DFT results

At the BEEF-vdW level, Sc substituting for W in WGe2 [I4/mmm] (1 in 9) shows a density of states within about 0.4 eV of the Fermi energy of 0.292 states/eV per atom.

At the TM level, MgFePd6 [P4/mmm, tetragonal] shows a density of states within about 0.4 eV of the Fermi energy of 0.816 states/eV per atom, a spin polarization near E_F of -13.65 % and a maximum local spin moment of 3.258 Bohr magnetons.

At the DFT-r2SCAN level, Pt substituting for Ir (site 1 of 2) in BaIr [P6_3/mmc, hexagonal] (1 out of 16) shows a density of states within about 0.4 eV of the Fermi energy of 1.077 states/eV per atom.

According to HSEsol, B substituting for C in YCoC [P42/mmc] (1 in 8) has a density of states within about 0.4 eV of the Fermi energy of 0.219 states/eV per atom, a spin polarization near E_F of 19.80 %, a total spin moment m_s of the cell of 13.02 Bohr magnetons and a maximum local spin moment of 1.883 Bohr magnetons.

At the DFT-HSE06 level, As substituting for P in Y2PTe [R-3m, rhombohedral] (14.3% As doping) shows a density of states within about 0.4 eV of the Fermi energy of 0.308 states/eV per atom.

At the MS-B86bl level, a neutral Pt-on-Cu antisite defect in Nb5Pt4Cu [P4/mmm, tetragonal] (40-atom host supercell) shows a density of states within about 0.4 eV of the Fermi energy of 0.679 states/eV per atom.

At the DFT-r2SCAN level, Sc2InAlC [P4/mmm, tetragonal] shows a density of states within about 0.4 eV of the Fermi energy of 0.233 states/eV per atom.

At the DFT-PBEsol level, La3NbBi5 [P6_3/mcm, hexagonal] shows a density of states within about 0.4 eV of the Fermi energy of 0.645 states/eV per atom.

According to DFT-r2SCAN, Re substituting for Mn in B2 MnPd [Pm-3m, cubic] (1 out of 16) has a density of states within about 0.4 eV of the Fermi energy of 0.507 states/eV per atom, a spin polarization near E_F of 1.17 % and a maximum local spin moment of 4.316 Bohr magnetons.

At the DFT-PBEsol level, Sn5Se7 [C2/m, monoclinic] (remark: doubtful) shows a density of states within about 0.4 eV of the Fermi energy of 0.313 states/eV per atom.

According to vdW-DF-cx, RuO2 [Pa-3, cubic] has a density of states within about 0.4 eV of the Fermi energy of 0.555 states/eV per atom.

According to r²SCAN+SOC, Nb substituting for Sc (site 2 of 2) in Sc8GeAs5 [I-4, tetragonal] (1 out of 16) has a density of states within about 0.4 eV of the Fermi energy of 0.763 states/eV per atom.

According to r²SCAN-L, A15 V3Sn has a density of states within about 0.4 eV of the Fermi energy of 1.344 states/eV per atom.

According to DFT-r2SCAN, Sr2Rh3CuGa4 [P-4m2, tetragonal] has a density of states within about 0.4 eV of the Fermi energy of 0.488 states/eV per atom.

According to DFT (LDA), a neutral W vacancy in Ti2WSi2 [P4/mbm, tetragonal] (30-atom host supercell) has a density of states within about 0.4 eV of the Fermi energy of 0.524 states/eV per atom.

At the DFT-PBEsol level, Cd substituting for Zn (site 2 of 2) in Sr2AuZn3 [Fmmm] (1 in 18) shows a density of states within about 0.4 eV of the Fermi energy of 0.612 states/eV per atom.